Simulation summary

a-Si3N4/GaN interface / r²SCAN (remark: a learned potential made the glass) / density of the dielectric 2.773 g cm⁻³ / optical permittivity of the dielectric 3.871
TiSi on Si(001), with segregated S / r²SCAN / interface energy E_int 1.31 J m-2
VSn2 contact on β-Ga2O3 (100) / r²SCAN / interface energy E_int 1.18 J m-2
I-42d CuAlS2(103) on Pnma Sr2Ge(100) / r2SCAN+rVV10 / work of separation (WoS) 1.47 J m-2 / minimum distance across the interface d_min 2.27 angstrom / interface dipole barrier 3.00 eV